Task: estimate the PBEsol on HSE06 geometries result for P_Al in wurtzite AlN (charge -3, spin 1/2, about C1 symmetry, nucleus: Al with 4 N at 1.86 to 1.92 Å and 1 P at 2.55 Å, 2.55 Å from the atom with the most spin) (remark: this charge is never the stable one).
Answer: aluminum-27 nuclear quadrupole coupling eQV_zz/h -3.86 MHz and integrated spin magnetization in the atom's Voronoi volume 0.018 electrons

Q: What does PBEsol on HSE06 geometries give for V_O in θ-Al2O3 (charge -1, spin 1/2, on the O site with 3 Al at a mean 1.79 Å, about Cs symmetry, nucleus: Al with 3 O at 1.81 to 1.88 Å and 1 Al at 2.46 Å, 3.04 Å from the atom with the most spin, mean of 2 alike)?
A: The aluminum-27 nuclear quadrupole coupling eQV_zz/h is -12.4 MHz and the integrated spin magnetization in the atom's Voronoi volume is 0.160 electrons.